Simulation summary

At the optB88-vdW level, Hf3Se2 (I4/mmm) shows a computed electronic band gap of 0.0 eV.
According to HSE06, ZrVP (I4/mmm) has a computed electronic band gap of 0.0 eV.
According to HISS, ZnBaGe (Cmcm) has a computed electronic band gap of 0.0 eV.
At the HSE06 level, SnHf2GeO8 (C222) shows a computed electronic band gap of 4.8 eV.